Simulation summary

| Compound | Symmetry | Case | Method | Substitutional energy [eV] |
|---|---|---|---|---|
| zirconium silicate | I4_1/amd | rhodium-for-silicon substitution (Rh_Si), 1 in every 6 substituted | GGA-PBEsol | 9.4 |